| Crystal | System | Functional | Zero-point energy [eV] |
|---|---|---|---|
| gaseous CBr3 | name: tribromomethyl radical | ωB97X-D3(BJ) | 0.158 |